Calculated properties

* ScPdAu4 (010) (space group C2/m), 12.9 Å slab: r2SCAN mean distance to the closest neighbouring atom 2.823 Å, distance between the top and bottom atomic planes of the slab 11.55 Å, shortest interatomic distance 2.822 Å
* AuGaTe3 (010) (space group P-1), 6.4 Å slab: PBEsol mean distance to the closest neighbouring atom 2.613 Å, distance between the top and bottom atomic planes of the slab 5.515 Å, shortest interatomic distance 2.570 Å
* Sc3RhGaAl2Sn2, (010) slab, ~12 Å slab cut parallel to {10-10} of the hexagonal parent structure, with Hf occupying the outermost Sc sites: PBEsol mean distance to the closest neighbouring atom 2.660 Å, vertical height h between the lowest and highest atoms 10.44 Å, nearest-neighbor distance between a substituted site and the rest of the film 2.555 Å
* V5Al4 (110) (space group I4/mmm), 6.1 Å slab: r2SCAN mean distance to the closest neighbouring atom 2.572 Å, distance between the top and bottom atomic planes of the slab 4.007 Å, shortest interatomic distance 2.501 Å
* Hf4InC2Sb, (11-20) slab, roughly 8 angstroms thick, using the ordered phase's crystallographic axes, outermost antimony atoms replaced by phosphorus: PBEsol mean distance to the closest neighbouring atom 2.358 Å, vertical height h between the lowest and highest atoms 7.016 Å, nearest-neighbor distance between a substituted site and the rest of the film 2.658 Å
* Ti3Co2Cu (11-20) (space group P-3m1), 8.4 Å slab: r2SCAN (remark: doubtful) mean distance to the closest neighbouring atom 2.490 Å, distance between the top and bottom atomic planes of the slab 6.492 Å, shortest interatomic distance 2.384 Å
* PtAg3 (311) (space group Pm-3m), 3.6 Å slab: r2SCAN mean distance to the closest neighbouring atom 2.724 Å, distance between the top and bottom atomic planes of the slab 2.625 Å, shortest interatomic distance 2.703 Å
* SrCo4Ge6 (001) (space group I-42m), 12.8 Å slab: r2SCAN mean distance to the closest neighbouring atom 2.375 Å, distance between the top and bottom atomic planes of the slab 12.26 Å, shortest interatomic distance 2.249 Å
* Cu6Zn5Ge (001) (space group P2/m), 12.7 Å slab: r2SCAN mean distance to the closest neighbouring atom 2.561 Å, distance between the top and bottom atomic planes of the slab 11.18 Å, shortest interatomic distance 2.532 Å
* Ta2VC2 (space group R-3m), (11-20) surface, 9.2 Å film: r2SCAN mean distance to the closest neighbouring atom 2.064 Å, distance between the top and bottom atomic planes of the slab 7.680 Å, shortest interatomic distance 1.961 Å
* MgSnN2 (space group Pna21), (100) surface, 5.9 Å film: HSE06 mean distance to the closest neighbouring atom 1.968 Å, distance between the top and bottom atomic planes of the slab 3.930 Å, shortest interatomic distance 1.953 Å
* LaRhAsF (space group P4/nmm), (101) surface, 10.9 Å film: r2SCAN mean distance to the closest neighbouring atom 2.448 Å, distance between the top and bottom atomic planes of the slab 10.16 Å, shortest interatomic distance 2.388 Å
* Mg2Sc3Pd4, (0001) slab, roughly 9 angstroms thick, using the ordered phase's crystallographic axes, outermost scandium atoms replaced by zirconium: PBEsol mean distance to the closest neighbouring atom 2.689 Å, vertical height h between the lowest and highest atoms 7.155 Å, nearest-neighbor distance between a substituted site and the rest of the film 2.599 Å
* La6AgGa (100) (space group I4/mmm), 8.0 Å slab: r2SCAN mean distance to the closest neighbouring atom 3.237 Å, distance between the top and bottom atomic planes of the slab 5.497 Å, shortest interatomic distance 3.188 Å
* mu-Nb7Fe6 (10-11), 8.4 Å slab: r2SCAN mean distance to the closest neighbouring atom 2.592 Å, distance between the top and bottom atomic planes of the slab 7.858 Å, shortest interatomic distance 2.403 Å
* IrPd2Sn4, (10-11) film, about 11 Å thick (on the ordered crystal's own axes), with Ga for the outermost Sn: PBEsol mean distance to the closest neighbouring atom 2.596 Å, vertical height h between the lowest and highest atoms 8.138 Å, nearest-neighbor distance between a substituted site and the rest of the film 2.498 Å
* Nb8In (110) (space group I4/mmm), 13.9 Å slab: r2SCAN mean distance to the closest neighbouring atom 2.799 Å, distance between the top and bottom atomic planes of the slab 11.75 Å, shortest interatomic distance 2.735 Å
* TiCu3O4 (010) (space group Cm), 4.4 Å slab: r2SCAN mean distance to the closest neighbouring atom 1.833 Å, distance between the top and bottom atomic planes of the slab 4.383 Å, shortest interatomic distance 1.777 Å
* Ta5W (space group Cmmm), (010) surface, 13.9 Å film: r2SCAN mean distance to the closest neighbouring atom 2.780 Å, distance between the top and bottom atomic planes of the slab 11.52 Å, shortest interatomic distance 2.737 Å
* Y2ZrRh3 (10-10) (space group P-3m1), 12.2 Å slab: r2SCAN mean distance to the closest neighbouring atom 2.779 Å, distance between the top and bottom atomic planes of the slab 11.08 Å, shortest interatomic distance 2.669 Å
* tritin tetraoxide (Sn3O4) (space group Pbam), (100)-oriented surface, 7.3 Å slab: PBEsol mean distance to the closest neighbouring atom 2.107 Å, distance between the top and bottom atomic planes of the slab 5.393 Å, shortest interatomic distance 2.042 Å
* magnesium dicarbide (MgC2) (space group P42/mnm), (110)-oriented surface, 8.3 Å slab: HSE06 mean distance to the closest neighbouring atom 1.547 Å, distance between the top and bottom atomic planes of the slab 6.799 Å, shortest interatomic distance 1.241 Å
* Ba2Sc2Sb2P (100) (space group I4/mmm), 4.9 Å slab: r2SCAN mean distance to the closest neighbouring atom 2.871 Å, distance between the top and bottom atomic planes of the slab 4.139 Å, shortest interatomic distance 2.569 Å
* Ti3Nb (010) (space group Amm2), 6.3 Å slab: r2SCAN mean distance to the closest neighbouring atom 2.704 Å, distance between the top and bottom atomic planes of the slab 4.520 Å, shortest interatomic distance 2.693 Å
* CuAlGe (space group F-43m), (110) surface, 4.1 Å film: r2SCAN mean distance to the closest neighbouring atom 2.455 Å, distance between the top and bottom atomic planes of the slab 2.161 Å, shortest interatomic distance 2.429 Å
* Pd4AuZn5 (110) (space group P4/mmm), 8.1 Å slab: r2SCAN mean distance to the closest neighbouring atom 2.616 Å, distance between the top and bottom atomic planes of the slab 6.240 Å, shortest interatomic distance 2.553 Å
* Pd6Ag2B (space group Fm-3m), (111) surface, 9.3 Å film: r2SCAN mean distance to the closest neighbouring atom 2.237 Å, distance between the top and bottom atomic planes of the slab 7.035 Å, shortest interatomic distance 2.057 Å
* Ga3BN2P2 (11-20) (space group P3m1), 5.0 Å slab: r2SCAN mean distance to the closest neighbouring atom 1.847 Å, distance between the top and bottom atomic planes of the slab 4.391 Å, shortest interatomic distance 1.400 Å
* ScNi2Ga (space group Fm-3m), (110) surface, 6.3 Å film: r2SCAN mean distance to the closest neighbouring atom 2.491 Å, distance between the top and bottom atomic planes of the slab 4.514 Å, shortest interatomic distance 2.407 Å
* BaAu5 (space group P6/mmm), (10-10) surface, 4.0 Å film: r2SCAN mean distance to the closest neighbouring atom 2.856 Å, distance between the top and bottom atomic planes of the slab 2.644 Å, shortest interatomic distance 2.644 Å
* Sn5BiSe6 (010) (space group C2/m), 12.4 Å slab: r2SCAN mean distance to the closest neighbouring atom 2.799 Å, distance between the top and bottom atomic planes of the slab 10.61 Å, shortest interatomic distance 2.774 Å
* Sc4Au3Ge (10-10) (space group R-3m), 4.1 Å slab: r2SCAN mean distance to the closest neighbouring atom 2.732 Å, distance between the top and bottom atomic planes of the slab 3.364 Å, shortest interatomic distance 2.643 Å